First-principles data

- reduced-density amorphous InGaZnO4 (ρ = 5.24 g cm⁻³), O atom (bonded to 3 In and 1 Zn; 2.92 Å from the defect) at interstitial H (charge -1; as H on metal; nearest metals Ga at 1.6 Å, Zn at 1.8 Å, Ga at 3.0 Å, Zn at 3.2 Å and Ga at 3.3 Å): r²SCAN (remark: not checked against measurements; a learned potential made the glass; usually not the lowest form at this charge; without the cell's charged background, about 0.2 eV higher per unit of positive charge; with the core hole its sign may differ) O 1s binding energy shift without final-state effects, relative to the O average in the defect-free film -0.13 eV, initial-state O 1s core-level binding energy shift relative to the same atom in the defect-free structure 0.03 eV